{"formula": "amorphous multicomponent oxide with In, Ga and Zn cations in a mole ratio of 3:2:1", "case": "O atom (bonded to 3 In and 1 Ga; 2.52 Å from the defect) at interstitial H (charge -1; as H on metal; nearest metals Ga at 1.8 Å, In at 2.0 Å, Zn at 2.4 Å, In at 2.5 Å and Ga at 2.8 Å)", "xc": "LAK on r²SCAN geometries", "remark": "such values missed their lab check; a learned potential made the glass; usually not the lowest form at this charge; includes a lasting rearrangement of the glass", "¹⁷O NMR quadrupolar coupling parameter C_Q [MHz]": 2.02}
{"formula": "amorphous multicomponent oxide with In, Ga and Zn cations in a mole ratio of 3:1:2", "case": "In atom (bonded to 5 O; 3.83 Å from the defect) at an O vacancy (charge 0; the missing O was bonded to 3 In and 1 Zn; nearest metals Zn at 1.5 Å, In at 2.0 Å, In at 2.4 Å, In at 2.7 Å and In at 3.4 Å)", "xc": "HSE06 on r²SCAN geometries", "remark": "such values missed their lab check, which had only other elements; a learned potential made the glass; includes a lasting rearrangement of the glass", "quadrupole coupling constant C_Q of ¹¹⁵In [MHz]": -185}
{"formula": "hydrogenated amorphous silicon carbonitride (SiCN:H) with 21% H (modelled as Si46N32C26H28)", "case": "reaction Si-N + H2O → Si-OH + H-N of one molecule with one Si-N bond, at one 1.84 Å bond picked for a low transition state, with the attacked Si bonded to 1 N and 3 C, and the leaving N to 3 Si at angles of 84° and 132° to the bond", "xc": "rev-vdW-DF2 on r²SCAN+rVV10 geometries", "remark": "the same calculation in r2SCAN+rVV10 missed its lab check on reaction energies; the glass is a bond-switching model; this glass's gap and easiest reactions may be those of defects", "reaction energy ΔE referenced to the isolated molecule and the bare glass, negative if favorable [eV]": -1.50}
{"formula": "C", "sg": "Fd-3m", "case": "interstitial As, charge +2, 1 unpaired electron, no free-carrier scattering", "xc": "HSE06 (partly with r²SCAN force constants) + T-matrix and Boltzmann transport", "remark": "the same calculation in r2SCAN missed its lab check on dopants that give free carriers; leaves out scattering by the defect's spin or reorientation; from a small supercell, whose images affect the defect strongly", "lattice heat conductivity for 1 × 10¹⁷ defects per cubic centimetre at 300 K [W/mK]": 2570, "κ_L at 300 K with 1 × 10¹⁸ defects/cm³ [W/mK]": 2270, "phonon contribution to the thermal conductivity at 300 K with 1 × 10¹⁹ defects per cm³ [W/mK]": 1320, "phononic thermal conductivity at 300 K with 1 × 10²⁰ defects per cubic centimeter [W/mK]": 425}
{"formula": "bare Mo(110) surface relative to amorphous SiO2 with 4.1 OH nm⁻²", "case": "initial uptake of tricarbonyl(cycloheptatriene)molybdenum after the inhibitor butanal (100 Pa; a layer with a one-molecule gap in each cell wherever it stays), precursor partial pressure 10 Pa", "xc": "transition-state theory on r²SCAN+rVV10 (no better than guessing on published processes)", "remark": "this method missed its lab check on sticking probabilities; first steps on ideal surfaces, not a film's selectivity; one patch of a glass that a learned potential made; the limits are for a further step that takes 1 s or no time; the slab has a lower form; this approach missed its lab check on selectivity; uptake on Mo(110) is rough; uptake on SiO2 may be too low", "lower bound on log10 of the ratio of uptake rates, Mo(110) to SiO2, at 250 °C": -20.9, "lower bound on log10 of the ratio of uptake rates, Mo(110) to SiO2, at 350 °C": -18.0, "upper limit of log10 of the uptake rate on Mo(110) over that on SiO2 at 250 °C": -18.2, "upper limit of log10 of the uptake rate on Mo(110) over that on SiO2 at 350 °C": -13.7}
{"formula": "gaseous GeMeI3", "case": "name: triiodo(methyl)germane", "xc": "binary-encounter-Bethe (BEB) theory on Hartree-Fock orbitals with an ωB97M-V threshold", "remark": "not checked against measurements", "total electron impact ionisation cross-section at 10 eV [Å²]": 0.137, "total electron impact ionisation cross-section at 12 eV [Å²]": 1.98, "total electron impact ionisation cross-section at 15 eV [Å²]": 5.82, "total electron impact ionisation cross-section at 20 eV [Å²]": 11.2, "total electron impact ionisation cross-section at 30 eV [Å²]": 17.4, "total electron impact ionisation cross-section at 50 eV [Å²]": 21.0}
{"formula": "CaF2", "sg": "No. 225", "case": "F-site vacancy (V_{F}), global-minimum configuration found for each charge state", "xc": "DFT-r2SCAN", "remark": "not checked against measurements", "(0/-1) acceptor level above the valence band [eV]": 7.50, "pressure dependence of the (0/-1) level above E_V, d(E_T − E_V)/dP [meV/GPa]": 47, "rate of change with pressure of E_C − E_T for the (0/-1) level [meV/GPa]": 20}
{"formula": "In on pristine free-standing 1L h-BN (single atom)", "xc": "r²SCAN+rVV10", "remark": "this method missed its lab check", "E_bind at the most favourable binding site, free-atom reference, positive when bound [eV]": 0.32, "saddle-point energy for permeation relative to the free atom [eV]": 8.69, "relative energy of the deepest site (zero: In atom in its bulk) [eV]": 2.32, "energy change on moving one In atom from the bulk to the transition state for crossing the sheet [eV]": 11.33}